HgCsBrCl2 (I4/mcm, No. 140) by HSE06 → calculated Eg 1.2 eV